Simulation summary

Within r²SCAN, one impact of a neutral 5 eV O atom on clean TiN(100) surface (normal incidence, impact line 1.08 Å from a top N atom and 1.12 Å from a Ti atom 0.2 Å below the top, slab at 0 K, at peak force on the projectile) (remark: not checked against measurements; one trajectory, not a mean) is found to have a potential energy (relative to the slab at rest and the projectile far away) of 1.73 eV.

One impact of a neutral 15 eV Ar atom on Cl/Si(100) at a coverage of 10.2 atoms/nm² (starting from the clean p(2×2) buckled-dimer surface) (impact along the surface normal, aimed at 0.1 Å from the centre of the broadest gap between the top-lying atoms, b = 0.29 Å relative to Cl 1.1 Å below the top and b = 0.60 Å relative to Si 3.0 Å below the top, slab at 0 K, at the peak of the force on the projectile) was studied in r²SCAN (remark: not checked against measurements; one trajectory, not a mean), where its potential energy (relative to the slab at rest and the projectile far away) equals 8.17 eV.

Within r²SCAN, one impact of a neutral 50 eV Ar atom on bare α-Al2O3(0001) (incident along the normal, aimed at a point 0.1 Å from the highest Al atom, on a line that passes 0.10 Å from Al at the top and 1.61 Å from O 0.1 Å below the top, slab at 0 K, at the moment of the greatest force on the projectile) (remark: not checked against measurements; one trajectory, not a mean) is found to have a potential energy (relative to the slab at rest and the projectile far away) of 23.79 eV.